Simulation summary

oxygen vacancy (V_O) close to the interface between amorphous Al2O3 and amorphous SiO2, d = 3.1 Å from interface 1 into a-SiO2, local coordination 2 × Si / HSE06 hybrid DFT (remark: one site in one model; a metastable level; includes a wider rearrangement of the stack; this method missed its lab check) / (+2/+1) charge transition level above the VBM of amorphous Al2O3 2.68 eV / E_CBM(a-Al2O3) − ε(+2/+1) 2.76 eV / (+2/+1) charge transition level above the VBM of amorphous SiO2 3.20 eV / E_CBM(a-SiO2) − ε(+2/+1) 4.28 eV / (+1/0) charge transition level above the VBM of amorphous Al2O3 1.21 eV / E_CBM(a-Al2O3) − ε(+1/0) 4.23 eV